DFT results

Formula & Space group & Case & Functional & Remark & Result & experiment \\
\hline
Cu7Si & No. 225 & As_Si, 1/4 substitution & HSE & - & density of states within about 0.4 eV of the Fermi level 0.195 states/eV per atom & - \\
In3BiSe & P21/m & - & GGA-PBEsol & - & energy of formation -0.12 eV per atom & - \\
black P & Cmce & - & rVV10 & - & density of states within about 0.4 eV of the Fermi level 0.062 states/eV per atom; shear modulus (Hill average) 18.41 GPa; Young's modulus (Hill average) 46.72 GPa; Poisson's ratio (Hill average) 0.269 & Young's modulus 46 GPa (black phosphorus, suspended few-layer flakes 4-30 nm thick, in high vacuum, AFM nanoindentation); P (white, I-43m): shear modulus 1.77 GPa, Poisson's ratio 0.335 \\
Al6RhIr3 & No. 156 & neutral V_Al (site 3 of 6), 30 atoms per supercell & r²SCAN & - & density of states within about 0.4 eV of the Fermi level 0.399 states/eV per atom & - \\
AlIrBaO6 & No. 149 & (11-20) surface, 5.1 Å thick film & HSE & - & calculated band gap 2.16 eV & - \\
CuKFCl2 & No. 140 & (100) surface, 13.9 Å thick film & GGA-PBEsol & - & work function 6.45 eV & - \\
L12 AgCu3 & Pm-3m & (111) surface, 4.3 Å film & TM & doubtful: it includes the strain energy of another functional's geometry & surface energy 1.62 J/m² & - \\
Cd2HgZnTe4 & P-42m & Mn substituting for Zn, 1 in 4 & LDA & - & net spin moment of the cell 5 μB; largest spin moment on one atom 4.349 μB & - \\
AlRu4Ti3 & No. 139 & (100) surface, 4.3 Å thick film & GGA-PBEsol & - & work function 4.60 eV & - \\
IrRhZn4Si2 & P-6m2 & - & HSE & - & calculated band gap 0.00 eV & - \\
BiCuO3 & - & (100)-oriented film, ~10 Å thick, indexed on the ordered crystal's axes, outermost Bi replaced by As & GGA-PBEsol & - & mean distance to the nearest neighbour 1.910 Å; height between the outermost atoms 8.541 Å; distance from a replaced site to the nearest atom of the rest of the film 1.801 Å & - \\
Sc3P & Pnma & (010) surface, 4.1 Å film & GGA-PBEsol & - & density of states within about 0.2 eV of the Fermi level 1.525 states/eV per atom & - \\